Computed values

AsTe (space group Fm-3m)
functional: PBEsol
unit-cell edge length a: 5.850 Å
density ρ: 6.718 g/cc
mean NN distance: 2.925 Å
shortest Te–neighbor distance in the first coordination shell: 2.925 Å
d_max from Te to its first coordination shell: 2.925 Å

ZnHgS2 (space group P3m1), -0.8% uniaxial strain parallel to [0001]
functional: PBE
unit-cell edge length a: 4.032 Å
unit-cell parameter c: 6.633 Å
density ρ: 5.869 g/cc
mean NN distance: 2.415 Å
shortest Zn–neighbor distance in the first coordination shell: 2.342 Å
d_max from Zn to its first coordination shell: 2.428 Å